Calculated properties

1. Cs3KAu2AsP in Pm: PBEsol directional harmonic mean hole mass ⟨1/mh*⟩⁻¹ 1.390 m_e, Hill shear modulus 6.97 GPa, Hill-averaged Young's modulus 18.64 GPa, highest Gamma-point phonon wavenumber of the calculated cell 295.7 cm^-1, mixing energy relative to Cs₃KAu₂P₂ and Cs₃KAu₂As₂ in the Pm structure 2.202 meV/atom, isotropic Poisson ratio (VRH) 0.338